Calculated properties

| formula | space group | system | theory | average volume per atom [Å³/atom] |
|---|---|---|---|---|
| Pt5Se6Te4 | No. 156 | +1.5% axial strain in the [11-20] direction | HSE06+D3(BJ) | 20.6 |